Calculated properties

Q: What does r2SCAN give for RhCdF6 in R-3, rhombohedral?
A: The vibrational free energy (50 K) is 50 meV/atom, the vibrational free energy (100 K) is 46 meV/atom, the vibrational free energy (200 K) is 32 meV/atom, the vibrational free energy (298 K) is 8 meV/atom, the vibrational free energy (600 K) is -103 meV/atom and the vibrational free energy (1000 K) is -307 meV/atom.

Q: What does r2SCAN give for CuRu2P4O14 in P-1, triclinic (at 300 K)?
A: The median free path (heat carriers) is 23 nm, the median speed (heat carriers) is 3.0 km/s and the median lifetime (heat carriers) is 8.0 ps.